First-principles data

| Formula | Space group | Theory | Result |
|---|---|---|---|
| BaNb4O11 | P6_322, no. 182 | DFT (r2SCAN) | effective hole mass parallel to the ab plane 3.3 m_0; effective mass of holes in the c direction 14 m_0 |
| ZnInCrSe4 | Imma | DFT (r2SCAN) | hole effective mass along b 0.39 m_0; hole eff. mass (a direction) 4.8 m_0; effective mass of holes in the c direction 6.1 m_0 |
| CaCoOsO6 | P312, no. 149 | r2SCAN+U | effective hole mass parallel to the ab plane 14 m_0; effective mass of holes in the c direction 6.2 m_0 |
| Cs2Cu3TiF12 | P2_1/c, no. 14 | DFT (r2SCAN) | hole eff. mass (a direction) 3.8 m_0 |